First-principles data

Q: What does r²SCAN+rVV10 on r²SCAN geometries give for interstitial Ni in amorphous La2O3 (E_F = E_g/2 above the VBM) (remark: not checked against measurements; a learned potential made the glass)?
A: The thermodynamically stable charge state is 1 e.

Q: What does HSE06 on r²SCAN geometries give for an extra La atom in amorphous Y2Si2O7 (Fermi level at mid-gap) (remark: not checked against measurements; a learned potential made the glass)?
A: The thermodynamically stable charge state is 3 e.

Task: estimate the DD-PBE0 on r²SCAN geometries result for an extra Rh atom in phosphosilicate glass with one P to eight Si (Fermi level at mid-gap) (remark: not checked against measurements; the glass is a bond-switching model).
Answer: thermodynamically stable charge state 1 e

Q: What does DD-PBE0 on r²SCAN geometries give for interstitial Ru in amorphous GeSe (E_F = E_g/2 above the VBM) (remark: not checked against measurements; a learned potential made the glass)?
A: The thermodynamically stable charge state is 0.00 e.

Q: What does PBEsol on r²SCAN geometries give for an extra Cd atom in porous organosilicate dielectric (SiCOH) with 2 CH3 : 3 Si (E_F = E_g/2 above the VBM) (remark: not checked against measurements; the glass is a bond-switching model; no lower charge was tried)?
A: The thermodynamically stable charge state is 0.00 e.

Q: What does r²SCAN give for interstitial Li in amorphous HfAl2O5 (E_F = E_g/2 above the VBM) (remark: not checked against measurements; a learned potential made the glass)?
A: The thermodynamically stable charge state is 1 e.

Q: What does HSE06 on r²SCAN geometries give for Si interstitial at the C core of the vacancy-type Frank partial in hexagonal silicon carbide (SiC) (space group P63mc) (4H polytype, b = 1/4[0001], u = ⟨11-20⟩, stacking-fault plane (0001), lowest-energy core model found, linear defect density 1 per 12.3 Å) (remark: not checked against measurements)?
A: The ground-state charge of the core-segregated defect with E_F at the middle of the band gap is 1 e, the most stable charge state in the bulk with the Fermi level at mid-gap is 2 e, the charge transition level ε(+2/+1) at the dislocation core, relative to the bulk VBM is 1.13 eV, the charge transition level ε(+1/0) at the dislocation core, relative to the bulk VBM is 1.70 eV, the bulk defect level (+3/+2) above E_v is 0.87 eV and the bulk defect level (+2/0) above E_v is 2.17 eV.

Task: estimate the PBEsol on r²SCAN geometries result for interstitial Mn in amorphous HfO2 (E_F = E_g/2 above the VBM) (remark: not checked against measurements; a learned potential made the glass; this method may prefer other sites).
Answer: thermodynamically stable charge state 2 e

Task: estimate the r²SCAN+rVV10 on r²SCAN geometries result for an extra Ir atom in amorphous SiOCN with 11% H (Fermi level at mid-gap) (remark: not checked against measurements; the glass is a bond-switching model).
Answer: thermodynamically stable charge state 0.00 e

Task: estimate the r²SCAN result for an extra Ni atom in amorphous WO3 (Fermi level at mid-gap) (remark: not checked against measurements; a learned potential made the glass).
Answer: thermodynamically stable charge state 2 e

Q: What does HSE06 on r²SCAN geometries give for Al on C's site at the 30° Shockley partial in C (space group Fd-3m) (Burgers vector 1/6⟨112⟩, line along ⟨110⟩, glide plane (111), core structure: glide set, with its core atoms paired along the line, one defect per 10.1 Å of line) (remark: not checked against measurements)?
A: The ground-state charge of the core-segregated defect with E_F at the middle of the band gap is -1 e, the most stable charge state in the bulk with the Fermi level at mid-gap is -1 e, the charge transition level ε(+1/0) at the dislocation core, relative to the bulk VBM is 0.51 eV, the charge transition level ε(0/-1) at the dislocation core, relative to the bulk VBM is 1.29 eV, the bulk defect level (+1/0) above E_v is 0.08 eV and the bulk defect level (0/-1) above E_v is 0.92 eV.

Task: estimate the PBEsol on r²SCAN geometries result for interstitial Co in amorphous Al3O3N (E_F = E_g/2 above the VBM) (remark: not checked against measurements; a learned potential made the glass).
Answer: thermodynamically stable charge state 1 e